RbBeI3 in C2/m, neutral Rb vacancy defect (Vac_Rb), 30-atom cell
functional: r2SCAN
net spin moment of the cell: 1 μB
largest spin moment on one atom: 0.065 μB

BaMgAg2In in I-4m2, (100) face, 9.0 Å film
functional: HSE06
density of states within about 0.2 eV of the Fermi level: 0.432 states/eV per atom

CsTl2NbTe4 in I-42m
functional: HSE06
calculated smallest direct gap: 2.326 eV

IrNiO4 in P2/c
functional: PBEsol
remark: doubtful
shear modulus (Hill average): 96.93 GPa
Young's modulus (Hill average): 252.8 GPa
Poisson's ratio (Hill average): 0.304
longitudinal speed of sound in a polycrystal: 6.146 km/s
transverse speed of sound in a polycrystal: 3.261 km/s
elastic Debye temperature: 511.2 K

CoNbGe2 in P4/nmm, (101) face, 13.5 Å film
functional: MACE-MPA-0 (machine-learned potential)
surface energy: 1.68 J/m2

Mn6CN2 in P-31m, neutral H interstitial defect (H_i), 27-atom cell
functional: PBEsol+DMFT
largest lasting moment of a d shell in the paramagnet: 2.241 μB
largest instantaneous moment of a d shell: 2.844 μB

USn3 in Pm-3m, (111) face, 7.9 Å film
functional: PBEsol
remark: not the ground state; doubtful
surface energy: 0.79 J/m2

zinc-blende HgSe in F-43m, Co replacing Hg (Co_Hg), 3.7% Co
functional: r²SCAN+rVV10
remark: doubtful: the moment doesn't fit the electron count, so bands are partly filled on this k-mesh
net spin moment of the cell: 2.75 μB
largest spin moment on one atom: 2.386 μB

Ti6WIr5 in Cmmm, (010) face, 19.3 Å film
functional: PET-OMat-S (machine-learned potential)
surface energy: 1.83 J/m2

L21 ThAu2In, (110) face, 7.5 Å film
functional: PBEsol
remark: doubtful
density of states within about 0.2 eV of the Fermi level: 0.698 states/eV per atom

Ni3Ga7 in Im-3m, neutral Ni self-interstitial (Ni_i), 40-atom cell, Ga-rich
functional: SOGGA
remark: doubtful: it includes the strain energy of another functional's geometry
defect formation energy: 1.39 eV

C-type Lu2Si2O7, Ba replacing Lu (Ba_Lu), 1 in 6
functional: BLYP
net spin moment of the cell: 0.961 μB
largest spin moment on one atom: 0.169 μB

Be2Zn3Se5 in R3m, (11-20) face, 7.7 Å film
functional: r2SCAN
ionization energy: 6.10 eV

Sc4HfTi3Ir6 in Cm
functional: PET-MAD-S 1.6 (machine-learned potential)
shear modulus (Hill average): 62.86 GPa
Young's modulus (Hill average): 164.2 GPa
highest zone-centre vibration of the computed cell: 303.4 cm⁻¹
energy of mixing from Sc2Hf2Ir3 and Sc2Ti2Ir3 in the R-3m structure: 7.054 meV/atom
Poisson's ratio (Hill average): 0.306
longitudinal speed of sound in a polycrystal: 4.530 km/s

B2 NiAl in Pm-3m, Sc substituting for Ni, 1 in 16
functional: r²SCAN-L
remark: doubtful: it includes the strain energy of another functional's geometry
substitution energy: 2.31 eV

CoNi3B4 in Pm
functional: PET-OMat-S (machine-learned potential)
energy of formation: -0.27 eV/atom

LaMn2BSi2 in P4/mmm, N substituting for B, 1 in 4
functional: SevenNet-l3i5 (machine-learned potential)
substitution energy: -0.52 eV

CuSnSb in P3m1, (11-20) face, 10.1 Å film
functional: PBEsol
density of states within about 0.2 eV of the Fermi level: 0.400 states/eV per atom

NbMoF6 in P4/mmm
functional: PET-OMat-S (machine-learned potential)
volume: 18.3 Å³/atom

SrLa4Ag5 in P4/mmm, (110) face, 10.7 Å film
functional: HSE06
remark: doubtful: it includes the strain energy of another functional's geometry
surface energy: 0.74 J/m2

ErPdAsP in P4/nmm, (100) face, 3.9 Å film
functional: PBEsol
spin polarisation near the Fermi level: -80.72 %
largest spin moment on one atom: 2.493 μB

ZnRhF6 in R-3, Sb replacing Rh (Sb_Rh), 1 in 4
functional: r2SCAN
net spin moment of the cell: 2 μB
largest spin moment on one atom: 0.426 μB

MgIrRhAl in F-43m
functional: HSE12s
calculated band gap: 0.00 eV

InSn5, (010) film, about 14 Å thick ({110} on the underlying tetragonal axes), with Pb for the outermost Sn
functional: r2SCAN
work function: 3.67 eV